{"formula": "TiFeCoGa", "sg": "F-43m", "case": "holes", "xc": "r2SCAN + SOC", "remark": "The undoped crystal's own electrons and holes change the coefficient by 10 μV/K or more up to 10¹⁹ per cm³ at 300 K, up to 10²⁰ at 600 K and up to 10²⁰ at 900 K, and the second set's often at heavier doping and lower temperature too. Those values hang on the gap, and on giving electrons and holes the same relaxation time. HSE06 gives these bands a gap of 1.01 eV", "Seebeck coefficient at 600 K and a carrier concentration of 1e+18 cm⁻³ [uV/K]": 29, "Seebeck coefficient at 600 K and a carrier concentration of 1e+19 cm⁻³ [uV/K]": 37, "Seebeck coefficient at 600 K and a carrier concentration of 1e+20 cm⁻³ [uV/K]": 89, "Seebeck coefficient at 600 K and a carrier concentration of 1e+21 cm⁻³ [uV/K]": 52}
{"formula": "SrMg(SO4)2", "sg": "R-3", "case": "electron carriers", "xc": "HSE06 + SOC", "Seebeck coefficient at 600 K and a carrier concentration of 1e+18 cm⁻³ [uV/K]": -487, "Seebeck coefficient at 600 K and a carrier concentration of 1e+19 cm⁻³ [uV/K]": -292, "Seebeck coefficient at 600 K and a carrier concentration of 1e+20 cm⁻³ [uV/K]": -119}
{"formula": "C", "sg": "R-3m", "case": "holes", "xc": "HSE06 + SOC", "Seebeck coefficient at 600 K and a carrier concentration of 1e+18 cm⁻³ [uV/K]": -3, "Seebeck coefficient at 600 K and a carrier concentration of 1e+19 cm⁻³ [uV/K]": 4, "Seebeck coefficient at 600 K and a carrier concentration of 1e+20 cm⁻³ [uV/K]": 54}
{"formula": "Sr3P14", "sg": "P21/c", "case": "electron carriers", "xc": "r2SCAN + SOC", "Seebeck coefficient at 600 K and a carrier concentration of 1e+18 cm⁻³ [uV/K]": -720, "Seebeck coefficient at 600 K and a carrier concentration of 1e+19 cm⁻³ [uV/K]": -521, "Seebeck coefficient at 600 K and a carrier concentration of 1e+20 cm⁻³ [uV/K]": -323, "Seebeck coefficient at 600 K and a carrier concentration of 1e+21 cm⁻³ [uV/K]": -132}
{"formula": "PbFCl-type NdSF", "case": "electron carriers", "xc": "r2SCAN + SOC", "Seebeck coefficient at 600 K and a carrier concentration of 1e+18 cm⁻³ [uV/K]": -479, "Seebeck coefficient at 600 K and a carrier concentration of 1e+19 cm⁻³ [uV/K]": -284, "Seebeck coefficient at 600 K and a carrier concentration of 1e+20 cm⁻³ [uV/K]": -113}
{"formula": "Ca5Al2Sb6", "sg": "Pbam", "case": "holes", "xc": "r2SCAN + SOC", "remark": "The undoped crystal's own electrons and holes change the coefficient by 10 μV/K or more up to 10¹⁹ per cm³ at 600 K and up to 10²⁰ at 900 K, and the second set's often at heavier doping and lower temperature too. Those values hang on the gap, and on giving electrons and holes the same relaxation time. r2SCAN usually makes a gap too narrow. HSE06 gives these bands a gap of 0.55 eV", "Seebeck coefficient at 600 K and a carrier concentration of 1e+18 cm⁻³ [uV/K]": 58, "Seebeck coefficient at 600 K and a carrier concentration of 1e+19 cm⁻³ [uV/K]": 300, "Seebeck coefficient at 600 K and a carrier concentration of 1e+20 cm⁻³ [uV/K]": 194, "Seebeck coefficient at 600 K and a carrier concentration of 1e+21 cm⁻³ [uV/K]": 23}
{"formula": "ZnBeSe2", "sg": "Cm", "case": "holes", "xc": "HSE06 + SOC", "Seebeck coefficient at 600 K and a carrier concentration of 1e+18 cm⁻³ [uV/K]": 565, "Seebeck coefficient at 600 K and a carrier concentration of 1e+19 cm⁻³ [uV/K]": 370, "Seebeck coefficient at 600 K and a carrier concentration of 1e+20 cm⁻³ [uV/K]": 198, "Seebeck coefficient at 600 K and a carrier concentration of 1e+21 cm⁻³ [uV/K]": 85}
{"formula": "CaZnO2", "sg": "P3121", "case": "holes", "xc": "HSE06 + SOC", "remark": "The holes are so heavy that they may hop rather than move in bands, which the calculation assumes", "Seebeck coefficient at 600 K and a carrier concentration of 1e+18 cm⁻³ [uV/K]": 862, "Seebeck coefficient at 600 K and a carrier concentration of 1e+19 cm⁻³ [uV/K]": 664, "Seebeck coefficient at 600 K and a carrier concentration of 1e+20 cm⁻³ [uV/K]": 466, "Seebeck coefficient at 600 K and a carrier concentration of 1e+21 cm⁻³ [uV/K]": 268}
{"formula": "Sr3Ga2N4", "sg": "Pnna", "case": "holes", "xc": "HSE06 + SOC", "Seebeck coefficient at 600 K and a carrier concentration of 1e+18 cm⁻³ [uV/K]": 806, "Seebeck coefficient at 600 K and a carrier concentration of 1e+19 cm⁻³ [uV/K]": 608, "Seebeck coefficient at 600 K and a carrier concentration of 1e+20 cm⁻³ [uV/K]": 409, "Seebeck coefficient at 600 K and a carrier concentration of 1e+21 cm⁻³ [uV/K]": 211}
{"formula": "CdGaSbSe", "sg": "R3m", "case": "holes", "xc": "HSE06 + SOC", "Seebeck coefficient at 600 K and a carrier concentration of 1e+18 cm⁻³ [uV/K]": 431, "Seebeck coefficient at 600 K and a carrier concentration of 1e+19 cm⁻³ [uV/K]": 244, "Seebeck coefficient at 600 K and a carrier concentration of 1e+20 cm⁻³ [uV/K]": 112}
{"formula": "CdO", "sg": "R3m", "case": "electron carriers", "xc": "HSE06 + SOC", "Seebeck coefficient at 600 K and a carrier concentration of 1e+18 cm⁻³ [uV/K]": -355, "Seebeck coefficient at 600 K and a carrier concentration of 1e+19 cm⁻³ [uV/K]": -172, "Seebeck coefficient at 600 K and a carrier concentration of 1e+20 cm⁻³ [uV/K]": -56}
{"formula": "Ca3Ge2P4", "sg": "P21/c", "case": "holes", "xc": "r2SCAN + SOC", "remark": "The undoped crystal's own electrons and holes change the coefficient by 10 μV/K or more up to 10¹⁸ per cm³ at 900 K, and the second set's often at heavier doping and lower temperature too. Those values hang on the gap, and on giving electrons and holes the same relaxation time. r2SCAN usually makes a gap too narrow. HSE06 gives these bands a gap of 1.37 eV", "Seebeck coefficient at 600 K and a carrier concentration of 1e+18 cm⁻³ [uV/K]": 534, "Seebeck coefficient at 600 K and a carrier concentration of 1e+19 cm⁻³ [uV/K]": 337, "Seebeck coefficient at 600 K and a carrier concentration of 1e+20 cm⁻³ [uV/K]": 154, "Seebeck coefficient at 600 K and a carrier concentration of 1e+21 cm⁻³ [uV/K]": 68}
{"formula": "GeSe2", "sg": "Fdd2", "case": "electrons", "xc": "r2SCAN + SOC", "Seebeck coefficient at 600 K and a carrier concentration of 1e+18 cm⁻³ [uV/K]": -654, "Seebeck coefficient at 600 K and a carrier concentration of 1e+19 cm⁻³ [uV/K]": -455, "Seebeck coefficient at 600 K and a carrier concentration of 1e+20 cm⁻³ [uV/K]": -256, "Seebeck coefficient at 600 K and a carrier concentration of 1e+21 cm⁻³ [uV/K]": -71}
{"formula": "Ru2ZrSi", "sg": "Fm-3m", "case": "holes", "xc": "r2SCAN + SOC", "remark": "The undoped crystal's own electrons and holes change the coefficient by 10 μV/K or more up to 10¹⁹ per cm³ at 600 K and up to 10¹⁹ at 900 K, and the second set's often at heavier doping and lower temperature too. Those values hang on the gap, and on giving electrons and holes the same relaxation time. HSE06 gives these bands a gap of 0.89 eV", "Seebeck coefficient at 600 K and a carrier concentration of 1e+18 cm⁻³ [uV/K]": 206, "Seebeck coefficient at 600 K and a carrier concentration of 1e+19 cm⁻³ [uV/K]": 245, "Seebeck coefficient at 600 K and a carrier concentration of 1e+20 cm⁻³ [uV/K]": 111}
{"formula": "BiInS3", "sg": "P21/m", "case": "holes", "xc": "HSE06 + SOC", "Seebeck coefficient at 600 K and a carrier concentration of 1e+18 cm⁻³ [uV/K]": 723, "Seebeck coefficient at 600 K and a carrier concentration of 1e+19 cm⁻³ [uV/K]": 525, "Seebeck coefficient at 600 K and a carrier concentration of 1e+20 cm⁻³ [uV/K]": 327, "Seebeck coefficient at 600 K and a carrier concentration of 1e+21 cm⁻³ [uV/K]": 133}
{"formula": "NbNiAs", "sg": "Pnma", "case": "holes", "xc": "HSE06 + SOC", "Seebeck coefficient at 600 K and a carrier concentration of 1e+18 cm⁻³ [uV/K]": 9, "Seebeck coefficient at 600 K and a carrier concentration of 1e+19 cm⁻³ [uV/K]": 10, "Seebeck coefficient at 600 K and a carrier concentration of 1e+20 cm⁻³ [uV/K]": 17, "Seebeck coefficient at 600 K and a carrier concentration of 1e+21 cm⁻³ [uV/K]": 51}